Simulation summary

r²SCAN predicts that Ta₃O₄N in P321 has an average volume per atom of 11.8 A^3/atom.
r²SCAN predicts that K4Sr4PtTi3Ru4O24 in P-43m has an average volume per atom of 12.0 A^3/atom.
r²SCAN gives PtGe₃ in Cmce an average volume per atom of 17.5 A^3/atom.
r²SCAN predicts that Ga₂HfO₅ in Pnnm has an average volume per atom of 13.6 A^3/atom.